Li3SbSe3S (space group Cm) | rev-vdW-DF2 | volume: 24.6 Å³/atom
PbBaBO3Br (space group P3, #143), under biaxial strain of +2.4% in the (0001) plane, other dimensions fixed | r2SCAN-L | energy relative to the unstrained cell: 5.747 meV/atom | mean in-plane stress, positive in tension: 2.057 GPa
Mg4CdO5 (space group I-4m2, #119) | r2SCAN | computed band gap: 2.36 eV
ZnCu4Hf (space group F-43m, #216) | r2SCAN | density of states within about 0.4 eV of the Fermi level: 0.246 states/eV per atom